| Crystal | Symmetry | System | Functional | Elastic-constant Debye temperature TD [K] |
|---|---|---|---|---|
| WTaC | R3m, #160 | - | PBEsol | 350.6 |
| TaRhCo2 | P4/mmm, #123 | - | PBEsol | 482.6 |
| gamma titanium monoaluminide | - | pressure: 6 GPa | PBEsol | 577.9 |
| SnSiO4 | Cmmm, #65 | - | PBEsol | 721.5 |
| TaHfC2 | P4/mmm, #123 | lattice parameters set to TaNbC2 values | PBEsol | 614.7 |
| GaBP2 | P3m1, #156 | -1% (0001) biaxial strain | PBEsol | 617.5 |
| HfTiC | R3m, #160 | - | PBEsol | 406.7 |
| AlNbC | R3m, #160 | - | PBEsol | 683.7 |